Computed values

compound  symmetry  case  theory  remark  result
monoclinic zirconium(IV) oxide  -  pair made of lanthanum replacing zirconium and scandium replacing zirconium (La_Zr–Sc_Zr), charge -1, spin 1/2, about C1 symmetry, nucleus: Zr with 7 O at 2.06 to 2.23 Å, 3.11 Å from the atom with the most spin  PBEsol on HSE06 geometries  this charge is never the stable one; the isotropic part lacks core polarization  ⁹¹Zr dipolar hyperfine term T (A∥ = a_iso + 2T) 0.18 MHz
MgO (magnesium monoxide)  Fm-3m  hafnium replacing magnesium (Hf_Mg), charge 0, spin 1, about C2h symmetry, nucleus: O with 6 Mg at 2.07 to 2.11 Å, 4.74 Å from the atom with the most spin, mean of 4 alike  hybrid DFT (HSE06)  -  isotropic ¹⁷O HFCC -4.21 MHz; electron–nuclear dipolar coupling constant T for ¹⁷O (A∥ = A_iso + 2T) -0.14 MHz; quadrupolar coupling constant χ of oxygen-17 0.39 MHz; η_EFG 0.04; N↑ − N↓ in the atom's Voronoi cell 0.003 electrons; s contribution to the site's PAW-sphere spin magnetisation 0.001 electrons
HfZrO4  Pc  Al on Zr's site next to W on Hf's site, polar orthorhombic phase, Hf and Zr in alternate (001) planes, charge -3, spin 1, about C1 symmetry, nucleus: Hf with 7 O at 2.07 to 2.22 Å, 3.31 Å from the atom with the most spin  PBEsol on HSE06 geometries  -  N↑ − N↓ in the atom's Voronoi cell 0.041 electrons
polar orthorhombic (Pca21) Hf0.5Zr0.5O2 with Ba on 6.25% of the cation sites and W on 6.25% of the cation sites  -  stress-free, one quasi-random Hf14Zr14Ba2W2O64 cell  DFT (PBEsol)  not checked against measurements; uncertain, as one strain is very soft  B_H 176 GPa; shear modulus (Voigt–Reuss–Hill average) 86 GPa
SiC (carborundum)  F-43m  Ta_Si at the Si core of the Lomer edge dislocation, Burgers vector 1/2⟨110⟩, line along ⟨110⟩, glide plane (001), core structure: 5/7 ring, one defect per 12.3 Å of line  DFT (r2SCAN)  this method missed its lab check in Si; the crystal between the cell's cores is strongly sheared  binding energy to the dislocation in charge state +1 (positive = attractive) 1.47 eV
IrAl  Pm-3m  rhodium diffusing by the vacancy mechanism, on the Al sublattice, in a pair with one Al vacancy  DFT (r2SCAN)  not checked against measurements; the ideal crystal is unstable in this method; an upper bound; activation energies built on it missed their lab check  E_m (3D) 2.29 eV; peak energy of the highest impurity–vacancy exchange step, measured from the most strongly bound impurity–vacancy pair 1.71 eV
clean hexagonal La2O3(0001)  -  ordered monolayer of the phosphonic acid C8H19O3P (R-PO(OH)2 → RPO3H* + H*, R = octyl, H* on a surface anion), areal density 2.99 nm⁻², 2-molecule supercell  rev-vdW-DF2  not checked against measurements; protons moved, so the layer isn't quite the equation's product; includes a rearrangement of the surface  ΔE_rxn per molecule (vs uncoated surface + gas, negative if favourable) -4.11 eV; monolayer formation energy per unit area from the uncoated surface and the gas (negative if favourable) -12.3 eV/nm²
CuCl(110)  -  ligand transfer Cl* + SiI(CH3)3 → I* + SiCl(CH3)3, which hands I to a top Cu atom (originally bonded to 3 Cl), surface area of 1.60 nm² per cell  transition-state theory on HSE06-D3(BJ)//r2SCAN+rVV10  r2SCAN+rVV10 missed its lab check on barriers; the whole slab distorted, so it may not be the real surface  log10 of the rate per empty site in s⁻¹ for gas-phase reactant at 1 Torr crossing the barrier at 150 °C -4.0; log10 of the rate per empty site in s⁻¹ for gas-phase reactant at 1 Torr crossing the barrier at 250 °C -3.2; log10 of the rate per empty site in s⁻¹ for gas-phase reactant at 1 Torr crossing the barrier at 350 °C -2.7; log10 of the kinetic constant in s⁻¹ for the adsorbed molecule passing over the barrier at 150 °C -2.8; log10 of the kinetic constant in s⁻¹ for the adsorbed molecule passing over the barrier at 250 °C 0.0; log10 of the kinetic constant in s⁻¹ for the adsorbed molecule passing over the barrier at 350 °C 2.0
Hf(CH3)(NH2)Cp2 adsorbed on Hf/N-terminated HfN(100)  -  -  RPBE//rev-vdW-DF2  the same calculation in rev-vdW-DF2 missed its lab check  reaction energy to form it from solid hafnium and gaseous CH4, NH3 and H2 11.67 eV
an NbOI2-type monolayer of NbOCl2  -  at +4% strain along the halogen-bridged axis with the other axis held, relaxed from a polar start  HSE06 on r2SCAN+rVV10 geometries  not checked against measurements  valence band maximum relative to the vacuum above (at X) -6.626 eV; CB edge position (Y point) vs. top vacuum level -4.937 eV
Ti2N (dititanium nitride)  P42/mnm  (100) surface, anti-rutile-type structure, 19.7 Å slab, with a stepped cut in a cell of 3.02 × 9.87 Å, on one of the slab's two faces, for the outermost Ti atom  DFT (r2SCAN)  r2SCAN probably overstates the clean faces' magnetism  q_Bader (lower of 2 distinct values) 0.27 e; QTAIM charge (higher of the 2 different values it takes) 0.73 e; minimum Ti–N separation (smallest of its 2 different values) 2.003 Å; distance from titanium to the closest nitrogen atom (greater of 2 distinct values) 2.026 Å; minimum of the 2 distinct atomic moments 0.41 μB; on-site magnetic moment (higher of 2 distinct values) 0.62 μB
amorphous In-Zn-O with In:Zn = 1:3  -  O atom (bonded to 1 In and 3 Zn; 2.83 Å from the defect) at interstitial H (charge -1; as H on metal; nearest metals Zn at 1.7 Å, Zn at 1.8 Å, Zn at 2.4 Å, Zn at 3.0 Å and Zn at 3.3 Å)  LAK on r2SCAN geometries  such values missed their lab check; a learned potential made the glass; it may ionize in a larger cell; usually not the lowest form at this charge  nuclear quadrupole coupling constant C_Q of ¹⁷O -1.63 MHz
amorphous In-Zn oxide (In:Zn = 2:1)  -  In atom (bonded to 6 O at 2.08 to 2.35 Å), defect-free, quenched sample 8  r2SCAN with semicore states  such values missed their lab check, which had only other elements; a learned potential made the glass  C_Q(¹¹⁵In) -86 MHz
amorphous In-Ga-O with In:Ga = 1:5  -  12 O atoms (those within 4 Å of the defect) at interstitial H (charge -1; as H on metal; nearest metals Ga at 1.6 Å, Ga at 1.7 Å, Ga at 2.7 Å, Ga at 3.1 Å and Ga at 3.1 Å)  DFT (r2SCAN)  not checked against measurements; a learned potential made the glass; usually not the lowest form at this charge; without the cell's charged background, about 0.2 eV higher per unit of positive charge  average initial-state O 1s core-level binding energy shift relative to the same atoms in the defect-free structure -0.26 eV
N2 adsorbate on Si-terminated NbSi2(10-12) bearing 5.9 N atoms nm⁻²  -  in-plane cell area 1.53 nm²  r2SCAN+rVV10//rev-vdW-DF2  the same calculation in rev-vdW-DF2 missed its lab check on clean surfaces; the surface itself rearranges; the layer rearranges into a lower form than its reference  energy of adsorption (negative = exothermic) -0.36 eV; change in adsorption energy relative to the clean surface (positive = weaker binding) 0.09 eV
chd adsorbed on Ru(0001) precovered with 0.6 cymene per nm²  -  1.59 nm² cell, chd: 1,3-cyclohexadiene, cymene: p-cymene  rev-vdW-DF2  -  q_ads (Bader) -0.37 e; change in surface work function after adsorption -0.45 eV; highest harmonic vibrational frequency of the adsorbate 3039 cm-1